Simulation summary

At the transition-state theory on rev-vdW-DF2//r2SCAN+rVV10 level, HfI4 adsorbed on a full inhibitor layer of acetic acid (bound by AcOH → C2H3O2* + ½ H2; 7.4 per nm²), less one molecule per cell, on bare (110) face of tungsten (1.48 nm² cell, gas at 10 Pa) (remark: not checked against measurements; with estimated vibrations) shows a log10 of the equilibrium fractional coverage of the molecular (non-dissociated) precursor state at 250 °C, ignoring its reactions of -10.4.
According to transition-state theory on rev-vdW-DF2//r2SCAN+rVV10, (cyclopentadienyl)tris(dimethylamido)hafnium adsorbed on a full inhibitor layer of hexafluoroacetylacetone (enol) (bound by Hhfac + OH* → C5HO2F6* + H2O; 2.5 per nm²), less one molecule per cell, on OH-terminated amorphous HfO2 (6.7 OH nm⁻²) (1.19 nm² cell, gas at 10 Pa) (remark: not checked against measurements; one patch of a glass that a learned potential made; the reference layer relaxed to a lower form; with estimated vibrations) has a log10 of the equilibrium fractional coverage of the molecular (non-dissociated) precursor state at 250 °C, ignoring its reactions of -8.3.
At the transition-state theory on HSE06-D3(BJ)//r2SCAN+rVV10 level, bis(ethylcyclopentadienyl)ruthenium adsorbed on a full inhibitor layer of acetylacetone (enol) (bound by Hacac + NH2* → C5H7O2* + NH3; 3.4 per nm²), less one molecule per cell, on amorphous Si3N4 with 4.3 NH2 and 4.3 NH per nm² (1.16 nm² cell, gas at 10 Pa) (remark: not checked against measurements; one patch of a glass that a learned potential made; the slab has a lower form; with estimated vibrations) shows a log10 of the equilibrium fractional coverage of the molecular (non-dissociated) precursor state at 250 °C, ignoring its reactions of -7.0.
According to transition-state theory on r2SCAN+rVV10, tetrakis(dimethylamido)hafnium adsorbed on a full inhibitor layer of iodoethane (bound by EtI → C2H5* + I*; 2.7 per nm²), less one molecule per cell, on bare (111) face of copper (1.48 nm² cell, gas at 10 Pa) (remark: not checked against measurements; with estimated vibrations) has a log10 of the equilibrium fractional coverage of the molecular (non-dissociated) precursor state at 250 °C, ignoring its reactions of -5.5.